Simulation summary

Crystal & Symmetry & Method & E$_{mix}$ (ref. AsTe and PTe, both P-3m1) [meV per atom] \\
\hline
As$_2$PTe$_3$ & Cm, No. 8 & r²SCAN+D3(BJ) & 1.364 \\